{"compound": "Ba2Zn2GeSn", "space_group": "P-6m2", "method": "r2SCAN", "theoretical E_g [eV]": 0.0}
{"compound": "β-quartz GeO2", "space_group": "P6_222", "experiment": "GeO2 (rutile, P42/mnm): band gap 4.68 eV", "method": "GW (G0W0@r²SCAN)", "theoretical E_g [eV]": 6.6}